DFT results

Compound & Theory & Remark & Result \\
\hline
rhombohedral CaPdF₆ (112̄0) on cubic PbS (100) & r²SCAN+rVV10 & - & work of separation W_sep 0.733 J m-2; shortest interfacial contact distance 2.20 angstrom; potential step due to the interface dipole 2.08 eV \\
cubic RuAl (100) on bcc Nb (100) & r²SCAN+rVV10 & - & work of separation W_sep 6.06 J m-2; shortest interfacial contact distance 2.38 angstrom; work function difference (film minus the substrate) 0.833 eV \\
orthorhombic Co₂Si (101) on monoclinic TaAs₂ (201̄) & r²SCAN+rVV10 & - & work of separation W_sep 3.27 J m-2; shortest interfacial contact distance 2.24 angstrom; work function difference (film minus the substrate) -0.212 eV \\
cubic PtP₂ (110) on cubic Si (110), coincidence cell 3 & r²SCAN+rVV10 & - & work of separation W_sep 2.74 J m-2; shortest interfacial contact distance 2.25 angstrom; potential step due to the interface dipole -0.0248 eV \\
MAX-phase Ti₂GaN (0001) on hexagonal AlN (0001)B, coincidence cell 3 & r²SCAN+rVV10 & this method failed a lab check: work of separation & work of separation W_sep 4.69 J m-2 \\
cubic LiBr (100) on tetragonal ThOS (001) & r²SCAN+rVV10 & - & work of separation W_sep 0.799 J m-2; shortest interfacial contact distance 2.41 angstrom; potential step due to the interface dipole -0.827 eV \\
cubic BaS (100) on cubic CsPbF₃ (100) & r²SCAN+rVV10 & - & work of separation W_sep 0.441 J m-2; shortest interfacial contact distance 2.68 angstrom; potential step due to the interface dipole 1.46 eV \\
rhombohedral LaAlO₃ (101̄4) on tetragonal CuInS₂ (110) & r²SCAN+rVV10 & - & work of separation W_sep 1.36 J m-2; shortest interfacial contact distance 2.18 angstrom; potential step due to the interface dipole -1.01 eV \\
rhombohedral InF₃ (011̄2) on hexagonal WSe₂ (0001) & r²SCAN+rVV10 & - & work of separation W_sep 0.307 J m-2; shortest interfacial contact distance 2.99 angstrom; potential step due to the interface dipole 0.228 eV \\
hexagonal WN (101̄0) on α-Pt₂Si (101) & r²SCAN+rVV10 & - & work of separation W_sep 1.34 J m-2; shortest interfacial contact distance 2.13 angstrom; work function difference (film minus the substrate) 0.125 eV \\
cubic BaF₂ (111) on trigonal TiS₂ (0001) & r²SCAN+rVV10 & - & work of separation W_sep 0.266 J m-2; shortest interfacial contact distance 2.81 angstrom; potential step due to the interface dipole -0.369 eV \\
P63/mmc Cd(10-10) on Pm-3m KTaO3(110) & r²SCAN+rVV10 & this method failed a lab check: work of separation & work of separation W_sep 0.629 J m-2 \\
orthorhombic SrHfO₃ (001) on orthorhombic RuSb₂ (010) & r²SCAN+rVV10 & - & work of separation W_sep 0.911 J m-2; shortest interfacial contact distance 2.15 angstrom; potential step due to the interface dipole -1.19 eV \\
cubic Fe (100) on D03 Fe₃Si (100), coincidence cell 3 & r²SCAN+rVV10 & - & work of separation W_sep 5.77 J m-2; shortest interfacial contact distance 2.42 angstrom; work function difference (film minus the substrate) -0.374 eV \\
P42/mnm ZnF2(100) on P21 Te2O5(100), fit 2 & r²SCAN+rVV10 & - & work of separation W_sep 1.11 J m-2; shortest interfacial contact distance 1.87 angstrom; potential step due to the interface dipole -0.387 eV \\
cubic InSb (110) on cubic SiC₂N₄ (110) & r²SCAN+rVV10 & - & work of separation W_sep 0.340 J m-2; shortest interfacial contact distance 2.25 angstrom; potential step due to the interface dipole -0.0933 eV \\
hexagonal AlN (112̄0) on pyroxene-type BiGaO₃ (010) & r²SCAN+rVV10 & - & work of separation W_sep 1.34 J m-2; shortest interfacial contact distance 1.82 angstrom; potential step due to the interface dipole 2.00 eV \\
rock-salt CdO (100) on cubic GaP (100) & r²SCAN+rVV10 & - & work of separation W_sep 1.30 J m-2; shortest interfacial contact distance 1.89 angstrom; potential step due to the interface dipole -0.801 eV \\
delafossite PtCoO₂ (0001) on orthorhombic AlGaN₂ (100) [wurtzite (11-20)] & r²SCAN+rVV10 & this method failed a lab check: work of separation & work of separation W_sep 4.27 J m-2 \\
cubic CaS (100) on hexagonal InGaO₃ (0001) & r²SCAN+rVV10 & - & work of separation W_sep 0.731 J m-2; shortest interfacial contact distance 2.27 angstrom; potential step due to the interface dipole -0.699 eV \\
Pm-3m CsCl(110) on I4mm Pb2ZrTiO6(100) [perovskite (110)], fit 2 & r²SCAN+rVV10 & - & work of separation W_sep 0.548 J m-2; shortest interfacial contact distance 2.77 angstrom \\
cubic NaCl (100) on cubic ZrO₂ (110) & r²SCAN+rVV10 & - & work of separation W_sep 0.672 J m-2; shortest interfacial contact distance 2.17 angstrom; potential step due to the interface dipole 0.320 eV \\
cubic TiN (100) on cubic Li₃Sb (100) & r²SCAN+rVV10 & this method failed a lab check: work of separation & work of separation W_sep 0.968 J m-2 \\
R-3c Al2O3(0001) on R-3m GeSb2Te4(0001) & r²SCAN+rVV10 & - & work of separation W_sep 0.384 J m-2; shortest interfacial contact distance 2.90 angstrom; potential step due to the interface dipole 0.692 eV \\